Calculations on interstitial Ru in niobium nitride Nb4N3 in I4/mmm with RPBE on r2SCAN geometries (remark: not checked against measurements) yield a heat of solution of Ru from bulk ruthenium of 5.08 eV.

Calculations on Al_i in a-SiCN:H ([H] = 39 at.%) (charge +3, Fermi level at mid-gap, mean over cells' lowest sites) with DD-PBE0 on r2SCAN geometries (remark: not checked against measurements; the glass is a bond-switching model; the glass settled further in some cells) yield a solution energy relative to a free Al atom of 0.89 eV.

With r2SCAN+rVV10 on r2SCAN geometries, we obtain for Ag_i in amorphous SiO2 (charge 0, mean over cells' lowest sites) (remark: not checked against measurements; a learned potential made the glass) a formation energy with μ_Ag = E(bulk Ag) of 2.64 eV and a solution energy relative to a free Ag atom of -0.53 eV.

With r2SCAN+rVV10, we obtain for one Cl2 molecule in organosilicate glass (SiCOH) with CH2 as a quarter of its bridges (modelled as Si32C16O48H32) (at one cell's lowest site, centred 2.44 Å from the nearest atom of the undisturbed glass, closest contact Cl to H 2.62 Å) (remark: not checked against measurements; the glass is a bond-switching model; for the intact gas, which may also react with the glass) an incorporation energy relative to the isolated gas species (negative if bound) of -0.52 eV and a zero-point vibrational energy (ZPVE) correction to the solution energy of 0.03 eV.